monoclinic RhSbO₄ [P2₁/c, No. 14]; DFT (r2SCAN); energy above hull: 5 meV/atom; cohesive energy: 4.52 eV/atom; density: 7.14 g/cm³; formation energy with spin-orbit coupling: -1.295 eV/atom
CaLa3Co2O8 [Cm]; r2SCAN+U; magnetic moment: 0.00 μB/atom
Zr3Zn5 [Cmcm]; DFT (r2SCAN); interband ε2 (0.5 eV): 55; interband ε2 (0.75 eV): 50; interband ε2 (1 eV): 43; interband ε2 (1.25 eV): 35; interband ε2 (1.5 eV): 26; interband ε2 (2 eV): 14
orthorhombic Sn₂AgLa [Cmcm, No. 63]; DFT (r2SCAN); plasma frequency: 3.37 eV; rms Fermi velocity: 5.45 ×10⁵ m/s; resistivity times mean free path: 25.1 ×10⁻¹⁶ Ω m²; lowest plasma frequency: 3.28 eV; highest plasma frequency: 3.45 eV; resistivity times mean free path along best axis: 23.6 ×10⁻¹⁶ Ω m²